r²SCAN gives Cd3 Hg2 Se5 [I-4m2, No. 119] ([100] axis strained uniaxially by -2%) a mean atomic volume of 29.0 A^3/atom.

MACE-MPA-0 (machine-learned potential) gives ScTa2Ga4 [I4/mmm] a mean atomic volume of 17.2 A^3/atom.

GGA-PBEsol predicts that LaAgSn [F-43m] has a bulk modulus of 70 GPa.

LDA predicts that Ca1 O6 Se1 Sn1 [P312, No. 149] has a formation energy of -1.87 eV/atom.

r²SCAN predicts that Ba3 Fe2 S6 [I4/mmm, No. 139] (remark: not the ground state) has a D_calc of 4.242 g/cm^3, an average distance from each atom to its closest neighbor of 2.574 Å, an a-axis length of 4.732 Å, a c of 25.04 Å and a mean Fe-site bond distance (CN = 5) of 2.393 Å.

SCAN predicts that Ta2AlC [R3m] has a computed band-gap energy of 0.00 eV. As measured, Ta2AlC (211 MAX phase, P63/mmc) has a band gap of 0 eV (a metal, no gap).

r2SCAN-L gives Hf1 Ni1 [Cmcm, No. 63] (fixed HfPd cell) a DOS near E_F (about ±0.2 eV) of 0.711 states/eV per atom and an average Fermi velocity of 2.984 10⁵ m/s.

HSE predicts that Pb3 S1 Te2 [I4/mmm, No. 139] has a mean atomic volume of 32.1 A^3/atom.